Calculated properties

Within r2SCAN+rVV10, a surface Si atom (bonded to H and 2 Si, and to S of the adsorbate; 0.1 Å above the adsorbate-free surface's top heavy atom) beside reacted COS (inserted into a surface Si-Si bond) on 2×1-reconstructed Si(100) slab with both atoms of every dimer singly H-terminated (surface coverage 0.85 nm⁻²) (remark: other products may be lower) is found to have a d_Si-H of 1.49 Å, a Si–Si bond length of 2.35 Å and a Si(surface)-S(adsorbate) bond distance of 2.16 Å.